Simulation summary

## zinc blende ZnS (F-43m, #216), Ag at the Zn position, 25% Ag
rSCAN results
remark: doubtful
net spin magnetic moment per cell: 0.309 μB
max. atomic spin moment ms: 0.071 μB